First-principles data

With r²SCAN on r²SCAN+rVV10 geometries, we obtain for a C atom (bonded to H and 2 C; one of 3 alike) of intact adsorbed benzene on bare Ru(0001) (coverage 0.99 per nm²) a Bader charge of C (ground state) of -0.16 e, a Bader charge of C (with the core hole, counting its charge) of -1.21 e and an adsorbate's gain of Bader electrons with the core hole (which overstates the charge transfer) of 0.85. With r²SCAN on r²SCAN+rVV10 geometries, we obtain for a C atom (in a molecule with no bond to the surface; bonded to 2 O and C) of intact adsorbed CF3COOH on α-cristobalite SiO2(101) with 4.9 single silanols per nm² (coverage 0.61 per nm²) (remark: less sure, as electrons probably drifted into a level that the hole pulls down) a Bader charge of C (with the core hole, counting its charge) of 0.59 e and an adsorbate's gain of Bader electrons with the core hole (which overstates the charge transfer) of 0.12. With r²SCAN on r²SCAN+rVV10 geometries, we obtain for a C atom (bonded to 2 H, and to 2 Si of the surface) of intact adsorbed CH2 on clean Si(100)-p(2×2) with buckled dimers (coverage 0.85 per nm²) a Bader charge of C (ground state) of -1.43 e, a Bader charge of C (with the core hole, counting its charge) of -1.69 e and an adsorbate's gain of Bader electrons with the core hole (which overstates the charge transfer) of 0.42. Calculations on a C atom (in C5H7O2; bonded to O and 2 C; one of 2 alike) of reacted acetylacetone (enol) (split into C5H7O2 (on Hf) and H (on O)) on hydroxyl-covered monoclinic HfO₂(1̄11) with OH densities of 2.3 nm⁻² (terminal) and 2.3 nm⁻² (bridging) (coverage 0.76 per nm²) with r²SCAN on r²SCAN+rVV10 geometries (remark: other products may be lower; less sure, as electrons probably drifted into a level that the hole pulls down) yield a Bader charge of C (with the core hole, counting its charge) of -0.37 e and an adsorbate's gain of Bader electrons with the core hole (which overstates the charge transfer) of 0.20.